Simulation summary

Crystal & Symmetry & Theory & Remark & Energy of formation [eV/atom] \\
\hline
CoFe & R-3m & RPA@PBEsol & doubtful: it includes the strain energy of another functional's geometry & 0.1 \\